Relaxed structures from a DFT study of interstitial Au at the 30° Shockley partial in Si (Fd-3m)

They can include metastable forms and reference structures, such as a clean host or a free molecule. Learned potentials proposed many of the starting structures, and made any amorphous part.

The defect in the perfect supercell (AuSi576, net moment 1 μB), relaxed in r2SCAN:
577
Lattice="20.0042 -18.8602 0 20.0042 18.8602 0 0 0 15.3993" pbc="T T T"
Si 24.43 -12.611 -0.001
Si 24.324 -10.264 -0.001
Au 28.867 -8.642 0.011
Si 15.56 -3.936 -0.002
Si 11.115 -3.149 -0.002
Si 17.783 -3.149 -0.002
Si 31.14 -3.118 -0.001
Si 11.116 -0.792 -0.002
Si 13.339 -0.008 -0.001
Si 13.34 2.348 -0.001
Si 20.007 2.353 -0.002
Si 8.893 3.135 -0.002
Si 15.562 3.136 -0.001
Si 22.228 3.14 -0.002
Si 15.563 5.494 -0.001
Si 22.229 5.497 -0.002
Si 11.124 6.258 -0.001
Si 17.785 6.281 -0.001
Si 11.162 8.608 0
Si 17.787 8.638 -0.001
Si 13.363 9.427 -0.001
Si 20.009 9.425 -0.002
Si 18.892 -15.723 1.924
Si 18.889 -13.366 1.925
Si 25.556 -13.373 1.925
Si 14.447 -12.577 1.923
Si 21.11 -12.582 1.926
Si 14.446 -10.22 1.923
Si 21.092 -10.224 1.932
Si 10.003 -9.434 1.923
Si 16.667 -9.435 1.924
Si 23.305 -9.434 1.944
Si 10.003 -7.077 1.923
Si 16.67 -7.079 1.923
Si 23.33 -7.076 1.926
Si 12.226 -6.292 1.923
Si 18.891 -6.292 1.923
Si 25.548 -6.281 1.936
Si 32.253 -6.281 1.927
Si 5.558 -3.934 1.923
Si 12.226 -3.935 1.923
Si 18.894 -3.935 1.923
Si 25.558 -3.925 1.926
Si 32.235 -3.925 1.925
Si 14.449 -3.151 1.923
Si 7.781 -3.148 1.923
Si 21.116 -3.148 1.923
Si 27.773 -3.117 1.943
Si 34.457 -3.142 1.923
Si 1.111 -0.793 1.923
Si 7.781 -0.791 1.923
Si 14.451 -0.794 1.923
Si 21.117 -0.79 1.923
Si 27.779 -0.767 1.931
Si 34.455 -0.786 1.924
Si 3.334 -0.008 1.924
Si 10.004 -0.007 1.923
Si 16.673 -0.006 1.923
Si 23.339 -0.002 1.923
Si 30.008 0.003 1.925
Si 36.677 -0.003 1.924
Si 3.331 2.348 1.924
Si 10.005 2.35 1.924
Si 16.673 2.351 1.923
Si 23.34 2.355 1.923
Si 30.007 2.359 1.924
Si 36.674 2.354 1.924
Si 5.554 3.132 1.924
Si 12.23 3.13 1.926
Si 18.895 3.138 1.923
Si 25.561 3.144 1.924
Si 32.23 3.143 1.924
Si 12.234 5.486 1.928
Si 18.896 5.495 1.923
Si 25.562 5.5 1.923
Si 32.229 5.499 1.924
Si 7.778 6.258 1.928
Si 14.454 6.279 1.925
Si 21.118 6.283 1.923
Si 27.785 6.284 1.923
Si 14.46 8.636 1.927
Si 21.12 8.64 1.923
Si 27.785 8.641 1.923
Si 16.68 9.424 1.926
Si 23.341 9.427 1.923
Si 16.674 11.782 1.925
Si 23.34 11.784 1.923
Si 18.896 12.568 1.924
Si 25.563 12.569 1.923
Si 18.894 14.926 1.923
Si 21.117 15.711 1.923
Si 27.762 -10.254 1.956
Si 30.033 -7.046 1.956
Si 10.072 9.378 2.03
Si 20.004 -16.508 3.849
Si 22.226 -15.723 3.849
Si 15.557 -13.364 3.849
Si 22.225 -13.366 3.849
Si 17.778 -12.579 3.85
Si 24.448 -12.58 3.849
Si 11.113 -10.219 3.848
Si 13.335 -9.435 3.848
Si 13.336 -7.078 3.848
Si 26.673 -7.077 3.848
Si 8.892 -6.291 3.848
Si 15.559 -6.293 3.848
Si 8.892 -3.934 3.848
Si 15.561 -3.937 3.847
Si 22.226 -3.933 3.849
Si 35.566 -3.933 3.849
Si 4.447 -3.149 3.848
Si 11.115 -3.15 3.848
Si 17.783 -3.149 3.848
Si 31.12 -3.144 3.849
Si 4.447 -0.792 3.849
Si 11.116 -0.793 3.848
Si 17.784 -0.792 3.848
Si 31.119 -0.786 3.849
Si 37.787 -0.79 3.849
Si 6.67 -0.007 3.849
Si 13.34 -0.011 3.849
Si 20.006 -0.005 3.848
Si 33.342 -0.002 3.849
Si 6.669 2.35 3.849
Si 20.007 2.352 3.848
Si 33.34 2.355 3.849
Si 15.563 3.135 3.849
Si 22.229 3.14 3.848
Si 28.895 3.143 3.849
Si 35.562 3.139 3.849
Si 15.565 5.493 3.85
Si 22.23 5.497 3.848
Si 28.895 5.5 3.849
Si 17.787 6.281 3.849
Si 24.451 6.285 3.848
Si 31.118 6.284 3.848
Si 24.453 8.642 3.847
Si 20.012 9.426 3.849
Si 26.674 9.427 3.847
Si 20.008 11.783 3.848
Si 26.674 11.784 3.848
Si 22.23 12.57 3.848
Si 22.229 14.927 3.848
Si 17.784 15.713 3.849
Si 20.005 18.855 3.849
Si 17.771 -10.222 3.852
Si 24.442 -10.223 3.852
Si 19.989 -9.435 3.856
Si 26.662 -9.434 3.863
Si 19.999 -7.078 3.85
Si 22.221 -6.291 3.851
Si 28.893 -6.281 3.863
Si 28.896 -3.924 3.852
Si 24.448 -3.142 3.851
Si 24.449 -0.785 3.85
Si 26.668 0.01 3.855
Si 13.342 2.345 3.85
Si 26.67 2.364 3.852
Si 8.895 3.131 3.851
Si 8.895 5.486 3.854
Si 11.126 6.249 3.863
Si 11.175 8.596 3.938
Si 17.791 8.638 3.85
Si 13.372 9.425 3.863
Si 13.347 11.783 3.853
Si 15.567 12.569 3.852
Si 18.892 -15.722 5.773
Si 18.891 -13.365 5.773
Si 25.562 -13.366 5.774
Si 14.446 -12.578 5.774
Si 21.114 -12.58 5.774
Si 14.443 -10.221 5.774
Si 21.11 -10.222 5.775
Si 27.785 -10.224 5.777
Si 16.663 -9.436 5.775
Si 23.332 -9.436 5.775
Si 10.002 -7.077 5.773
Si 16.668 -7.079 5.774
Si 23.337 -7.078 5.773
Si 30.012 -7.076 5.777
Si 12.225 -6.292 5.773
Si 18.89 -6.292 5.775
Si 25.561 -6.291 5.773
Si 32.234 -6.291 5.774
Si 5.559 -3.934 5.773
Si 12.226 -3.936 5.773
Si 18.893 -3.934 5.774
Si 25.561 -3.932 5.773
Si 32.231 -3.933 5.774
Si 14.45 -3.153 5.772
Si 7.781 -3.149 5.773
Si 21.115 -3.147 5.774
Si 27.782 -3.141 5.776
Si 34.454 -3.147 5.774
Si 1.113 -0.79 5.773
Si 7.782 -0.792 5.773
Si 14.452 -0.797 5.772
Si 21.116 -0.79 5.774
Si 27.783 -0.784 5.775
Si 34.453 -0.79 5.773
Si 3.336 -0.005 5.773
Si 10.005 -0.01 5.774
Si 16.673 -0.008 5.773
Si 23.338 -0.001 5.775
Si 30.007 -0.001 5.774
Si 36.675 -0.005 5.773
Si 10.007 2.346 5.776
Si 16.675 2.349 5.773
Si 3.335 2.352 5.773
Si 23.339 2.356 5.774
Si 30.006 2.356 5.774
Si 36.674 2.353 5.773
Si 5.558 3.137 5.774
Si 12.233 3.122 5.779
Si 18.896 3.137 5.773
Si 25.559 3.147 5.775
Si 32.228 3.14 5.773
Si 12.237 5.476 5.784
Si 18.898 5.495 5.773
Si 25.561 5.502 5.774
Si 32.228 5.497 5.773
Si 7.781 6.278 5.774
Si 14.456 6.277 5.776
Si 21.119 6.283 5.773
Si 27.784 6.285 5.773
Si 14.471 8.636 5.784
Si 21.124 8.64 5.772
Si 27.784 8.642 5.773
Si 10.002 9.426 5.795
Si 16.689 9.425 5.779
Si 23.344 9.428 5.772
Si 30.006 9.427 5.773
Si 16.679 11.783 5.775
Si 23.341 11.785 5.772
Si 18.899 12.569 5.774
Si 25.564 12.57 5.773
Si 18.896 14.927 5.774
Si 21.118 15.713 5.773
Si 20.004 -16.508 7.698
Si 22.227 -15.722 7.698
Si 15.557 -13.364 7.698
Si 22.226 -13.365 7.698
Si 17.78 -12.579 7.698
Si 24.449 -12.579 7.698
Si 11.111 -10.22 7.698
Si 17.777 -10.222 7.698
Si 24.448 -10.222 7.698
Si 13.332 -9.435 7.698
Si 19.999 -9.436 7.698
Si 26.673 -9.436 7.698
Si 13.335 -7.078 7.698
Si 20.003 -7.078 7.698
Si 26.674 -7.078 7.698
Si 8.892 -6.291 7.698
Si 15.557 -6.293 7.698
Si 22.226 -6.292 7.698
Si 28.896 -6.291 7.698
Si 8.892 -3.935 7.698
Si 15.56 -3.937 7.698
Si 22.227 -3.934 7.698
Si 28.896 -3.931 7.698
Si 35.566 -3.934 7.698
Si 11.115 -3.152 7.698
Si 4.448 -3.148 7.698
Si 17.782 -3.149 7.698
Si 24.45 -3.147 7.698
Si 31.119 -3.146 7.698
Si 4.447 -0.791 7.698
Si 11.117 -0.796 7.698
Si 17.783 -0.792 7.698
Si 24.45 -0.788 7.698
Si 31.118 -0.789 7.698
Si 37.787 -0.79 7.698
Si 0.001 -0.005 7.698
Si 6.67 -0.006 7.698
Si 13.342 -0.017 7.698
Si 20.005 -0.005 7.698
Si 26.671 0.002 7.698
Si 33.341 -0.004 7.698
Si 13.346 2.336 7.699
Si 6.67 2.352 7.698
Si 20.007 2.353 7.698
Si 26.671 2.359 7.698
Si 33.34 2.354 7.698
Si 8.894 3.135 7.698
Si 15.565 3.133 7.698
Si 22.227 3.142 7.698
Si 28.894 3.142 7.698
Si 35.562 3.139 7.698
Si 8.894 5.492 7.698
Si 15.568 5.49 7.699
Si 22.229 5.499 7.698
Si 28.895 5.499 7.698
Si 11.118 6.274 7.699
Si 17.79 6.28 7.699
Si 24.45 6.288 7.698
Si 31.117 6.283 7.698
Si 11.123 8.634 7.7
Si 17.802 8.637 7.699
Si 24.453 8.644 7.698
Si 13.346 9.425 7.699
Si 20.019 9.426 7.698
Si 26.675 9.427 7.698
Si 13.342 11.783 7.698
Si 20.011 11.783 7.698
Si 26.674 11.784 7.698
Si 15.564 12.569 7.698
Si 22.232 12.57 7.698
Si 22.23 14.927 7.698
Si 17.784 15.712 7.698
Si 18.892 -15.722 9.623
Si 18.891 -13.365 9.622
Si 25.562 -13.366 9.623
Si 14.446 -12.578 9.622
Si 21.113 -12.58 9.622
Si 14.443 -10.221 9.621
Si 21.11 -10.222 9.621
Si 27.785 -10.224 9.619
Si 16.663 -9.436 9.62
Si 23.332 -9.435 9.62
Si 10.002 -7.077 9.623
Si 16.668 -7.079 9.622
Si 23.337 -7.078 9.623
Si 30.012 -7.076 9.619
Si 12.225 -6.292 9.623
Si 18.89 -6.291 9.621
Si 25.561 -6.291 9.622
Si 32.234 -6.291 9.622
Si 5.559 -3.934 9.623
Si 12.226 -3.936 9.624
Si 18.893 -3.934 9.623
Si 25.561 -3.932 9.623
Si 32.231 -3.933 9.623
Si 14.45 -3.153 9.624
Si 7.781 -3.149 9.623
Si 21.115 -3.147 9.622
Si 27.782 -3.141 9.62
Si 34.454 -3.147 9.623
Si 1.113 -0.79 9.623
Si 7.782 -0.792 9.623
Si 14.452 -0.798 9.624
Si 21.116 -0.79 9.623
Si 27.783 -0.783 9.621
Si 34.453 -0.79 9.623
Si 3.336 -0.005 9.623
Si 10.005 -0.01 9.622
Si 16.673 -0.008 9.624
Si 23.337 -0.001 9.621
Si 30.007 -0.001 9.622
Si 36.675 -0.005 9.623
Si 10.006 2.346 9.621
Si 16.675 2.349 9.624
Si 3.335 2.352 9.623
Si 23.339 2.356 9.622
Si 30.006 2.356 9.622
Si 36.674 2.353 9.622
Si 5.558 3.137 9.623
Si 12.233 3.123 9.618
Si 18.896 3.137 9.624
Si 25.559 3.147 9.62
Si 32.229 3.14 9.622
Si 12.237 5.477 9.614
Si 18.898 5.495 9.624
Si 25.561 5.503 9.622
Si 32.228 5.497 9.622
Si 7.781 6.279 9.622
Si 14.456 6.277 9.621
Si 21.12 6.283 9.624
Si 27.784 6.285 9.623
Si 14.47 8.636 9.614
Si 21.124 8.64 9.624
Si 27.784 8.642 9.623
Si 10.002 9.426 9.605
Si 16.688 9.424 9.618
Si 23.344 9.428 9.624
Si 30.006 9.426 9.623
Si 16.678 11.782 9.621
Si 23.341 11.785 9.623
Si 18.899 12.57 9.622
Si 25.564 12.57 9.623
Si 18.896 14.927 9.623
Si 21.118 15.713 9.623
Si 20.004 -16.508 11.547
Si 22.226 -15.723 11.547
Si 15.557 -13.364 11.547
Si 22.225 -13.366 11.547
Si 17.778 -12.58 11.546
Si 24.448 -12.58 11.547
Si 11.113 -10.219 11.547
Si 17.771 -10.222 11.544
Si 24.441 -10.223 11.544
Si 13.335 -9.435 11.548
Si 19.989 -9.435 11.54
Si 26.662 -9.435 11.533
Si 13.336 -7.078 11.548
Si 19.998 -7.078 11.546
Si 26.673 -7.077 11.546
Si 8.892 -6.291 11.548
Si 15.559 -6.293 11.548
Si 22.221 -6.291 11.544
Si 28.893 -6.28 11.533
Si 8.892 -3.934 11.548
Si 15.561 -3.937 11.549
Si 22.226 -3.933 11.547
Si 28.895 -3.923 11.544
Si 35.566 -3.933 11.547
Si 4.447 -3.149 11.548
Si 11.115 -3.15 11.548
Si 17.783 -3.149 11.548
Si 24.448 -3.141 11.544
Si 31.12 -3.144 11.547
Si 4.447 -0.792 11.547
Si 11.116 -0.793 11.548
Si 17.784 -0.792 11.548
Si 24.449 -0.784 11.545
Si 31.119 -0.786 11.547
Si 37.787 -0.79 11.547
Si 6.669 -0.007 11.547
Si 13.34 -0.011 11.547
Si 20.006 -0.005 11.548
Si 26.669 0.01 11.541
Si 33.342 -0.002 11.547
Si 13.342 2.345 11.546
Si 6.669 2.35 11.547
Si 20.007 2.352 11.548
Si 26.67 2.364 11.544
Si 33.34 2.354 11.547
Si 8.894 3.131 11.545
Si 15.563 3.135 11.547
Si 22.229 3.14 11.548
Si 28.895 3.143 11.547
Si 35.562 3.139 11.547
Si 8.895 5.487 11.543
Si 15.565 5.493 11.547
Si 22.23 5.497 11.548
Si 28.895 5.5 11.547
Si 11.125 6.251 11.536
Si 17.787 6.281 11.548
Si 24.451 6.285 11.548
Si 31.118 6.284 11.547
Si 11.172 8.599 11.465
Si 17.791 8.638 11.546
Si 24.453 8.642 11.549
Si 13.37 9.425 11.535
Si 20.011 9.426 11.547
Si 26.674 9.427 11.549
Si 13.346 11.783 11.543
Si 20.008 11.783 11.548
Si 26.674 11.784 11.548
Si 15.567 12.569 11.545
Si 22.23 12.57 11.548
Si 22.229 14.927 11.548
Si 17.784 15.712 11.547
Si 20.005 18.855 11.547
Si 27.761 -10.252 13.441
Si 30.031 -7.045 13.441
Si 10.066 9.382 13.374
Si 18.892 -15.723 13.472
Si 18.889 -13.366 13.471
Si 25.555 -13.372 13.471
Si 14.448 -12.577 13.472
Si 21.11 -12.582 13.47
Si 14.445 -10.22 13.472
Si 21.092 -10.224 13.464
Si 10.003 -9.434 13.473
Si 16.667 -9.435 13.472
Si 23.305 -9.434 13.452
Si 10.003 -7.077 13.473
Si 16.669 -7.079 13.473
Si 23.329 -7.076 13.469
Si 12.225 -6.292 13.473
Si 18.891 -6.292 13.473
Si 25.547 -6.281 13.458
Si 32.252 -6.281 13.469
Si 5.558 -3.934 13.473
Si 12.226 -3.935 13.473
Si 18.894 -3.935 13.473
Si 25.557 -3.924 13.469
Si 32.234 -3.925 13.471
Si 14.449 -3.151 13.473
Si 7.781 -3.148 13.473
Si 21.116 -3.148 13.473
Si 27.772 -3.117 13.454
Si 34.456 -3.143 13.473
Si 1.111 -0.793 13.472
Si 7.781 -0.791 13.473
Si 14.451 -0.794 13.473
Si 21.117 -0.79 13.473
Si 27.779 -0.767 13.464
Si 34.455 -0.785 13.472
Si 3.334 -0.008 13.472
Si 10.004 -0.007 13.473
Si 16.672 -0.006 13.473
Si 23.339 -0.002 13.472
Si 30.008 0.003 13.471
Si 36.677 -0.003 13.472
Si 3.331 2.348 13.472
Si 10.005 2.35 13.472
Si 16.674 2.351 13.473
Si 23.34 2.355 13.473
Si 30.007 2.359 13.471
Si 36.674 2.354 13.472
Si 5.554 3.132 13.473
Si 12.23 3.13 13.471
Si 18.895 3.138 13.473
Si 25.561 3.144 13.472
Si 32.23 3.143 13.472
Si 12.234 5.486 13.47
Si 18.896 5.495 13.473
Si 25.562 5.5 13.473
Si 32.229 5.499 13.472
Si 7.777 6.26 13.469
Si 14.454 6.279 13.472
Si 21.118 6.283 13.473
Si 27.785 6.284 13.473
Si 14.46 8.636 13.47
Si 21.12 8.64 13.473
Si 27.785 8.641 13.473
Si 16.68 9.424 13.47
Si 23.341 9.427 13.473
Si 16.675 11.782 13.471
Si 23.34 11.784 13.473
Si 18.896 12.568 13.472
Si 25.563 12.569 13.473
Si 18.894 14.926 13.472
Si 21.117 15.711 13.473
Si 19.997 -16.515 15.397
Si 22.218 -15.735 15.398
Si 15.56 -13.361 15.397
Si 22.209 -13.381 15.398
Si 17.782 -12.577 15.398
Si 11.113 -10.22 15.397
Si 17.777 -10.22 15.398
Si 26.527 -9.489 15.396
Si 13.335 -9.435 15.398
Si 19.998 -9.434 15.398
Si 13.336 -7.078 15.398
Si 20.002 -7.077 15.398
Si 26.629 -7.048 15.396
Si 8.892 -6.291 15.398
Si 15.559 -6.293 15.398
Si 22.224 -6.291 15.398
Si 28.899 -6.146 15.397
Si 8.892 -3.934 15.398
Si 22.227 -3.933 15.398
Si 35.564 -3.933 15.397
Si 28.895 -3.807 15.397
Si 4.447 -3.148 15.398
Si 24.449 -3.144 15.398
Si 4.446 -0.791 15.398
Si 17.784 -0.792 15.398
Si 24.45 -0.787 15.398
Si 31.128 -0.768 15.398
Si 37.784 -0.793 15.398
Si 6.669 -0.006 15.398
Si 20.006 -0.005 15.398
Si 26.671 0.004 15.398
Si 33.35 0.009 15.397
Si 6.668 2.351 15.398
Si 26.672 2.36 15.398
Si 33.345 2.363 15.397
Si 28.896 3.142 15.398
Si 35.567 3.144 15.398
Si 8.893 5.492 15.398
Si 28.896 5.499 15.398
Si 24.451 6.285 15.398
Si 31.118 6.284 15.398
Si 24.452 8.642 15.398
Si 26.674 9.427 15.398
Si 13.345 11.784 15.397
Si 20.007 11.783 15.398
Si 26.674 11.784 15.398
Si 15.566 12.569 15.398
Si 22.229 12.569 15.398
Si 22.228 14.926 15.398
Si 17.782 15.711 15.398
Si 20.002 18.85 15.398
